DFT results

Calculations on orthorhombic YPd (Cmcm) with r2SCAN + Boltzmann transport (remark: this method missed its lab check) yield a ρph along the a axis at 373 K of 19.5 micro-ohm cm, a ρb(373 K), phonon-limited of 34.3 micro-ohm cm, a phonon-limited electrical resistivity along c at 373 K of 13.8 micro-ohm cm and a phonon-limited electrical resistivity at 373 K, averaged over directions of 19.6 micro-ohm cm.
Calculations on the gas-phase dissociation WO(OMe)⁺ → W(OMe)⁺ + O with ωB97M-V//ωB97X-D3(BJ) (remark: not checked against measurements; a ground state's spin is unsure) yield a reaction energy for dissociation at 0 K of 6.91 eV.
With DFT (r2SCAN), we obtain for (110) cleavage of cubic TaC (Fm3̄m) (stepped cleavage surface, 4.46 Å × 6.31 Å surface cell) (remark: not checked against measurements; may depend on the slab's thickness; r2SCAN probably overstates the clean faces' magnetism) a work of cleavage into two relaxed surfaces with the energetically most favourable structure found at the r2SCAN level of 5.08 J/m^2.
Calculations on tricarbonyl(2,3-dimethylbutadiene)ruthenium adsorbed on a full inhibitor layer of trimethoxy(propyl)silane (bound by Si(nPr)(OMe)3 → SiC6H15O3* + ½ H2; 1.9 per nm²) on clean (0001) facet of Ru (1.57 nm² supercell) with r2SCAN+rVV10 (remark: not checked against measurements) yield a molecular E_ads, negative for exothermic adsorption of -0.56 eV.
With r2SCAN+rVV10, we obtain for the reaction O-H* + HfCp2Cl2 → O-Hf(C5H5)2Cl* + HCl (HfCp2Cl2 = dichlorobis(cyclopentadienyl)hafnium) at a full inhibitor layer of (dimethylamino)trimethylsilane (bound by SiMe3(NMe2) + H* → SiC3H9* + C2H7N; 2.5 per nm²), less one molecule per cell, on non-crystalline HfO₂ with 6.7 surface OH groups per square nanometer (1.19 nm² supercell) (remark: not checked against measurements; from a constrained structure, not a true saddle; one patch of a glass that a learned potential made) an ETS − E(separated reactants) of 0.42 eV, an activation barrier relative to the adsorbed state of 1.48 eV and a shift of the transition-state energy by the inhibitor, inhibited less uninhibited surface, each at its best site of 0.97 eV.
Calculations on H bound to the C vacancy in tetragonal Ti₂CN (I4₁/amd) (6 Ti adjacent to H, one N relocated from its regular position to one of the C sites, including the cost of creating the vacancy, reference states: gaseous H₂ for H, pure C for the removed atom) with RPBE on rescaled r2SCAN geometries (remark: not checked against measurements) yield a solution energy without ZPE correction of 0.47 eV and an energy of solution corrected for zero-point vibrations using r2SCAN frequencies of 0.49 eV.
With r2SCAN ΔSCF on r2SCAN+rVV10 geometries, we obtain for a surface Ru atom (bonded to 6 Al and 4 Ru, and to S and O of the adsorbate; 0.1 Å above the adsorbate-free surface's top heavy atom) beside reacted SOCl2 (split into OS (on Al and Ru) and 2 × Cl (on Al and Ru)) on bare RuAl(110) (coverage 1.00 per nm²) (remark: its lab check passed, but had no case like this; its calibration, in a metal, may not carry over; other products may be lower) a Ru 3d5/2 binding energy (referenced to the Fermi level, calibrated to one measured line) of 279.05 eV.
With RPBE, we obtain for the Σ43 (335)[1-10] symmetric tilt grain boundary in fcc Au (remark: the same calculation in r2SCAN missed its lab check; a lower structure may exist) an interfacial energy of the grain boundary of 0.244 J/m^2.